Calculated properties

We ran PBEsol on Hf7SnO16 (I-4m2) and found that its ε_s is 49.
When BaPdP (P21/c) is calculated with HSE06, the computed E_g^dir is 0.82 eV and the computed band gap including spin-orbit coupling is 0.50 eV.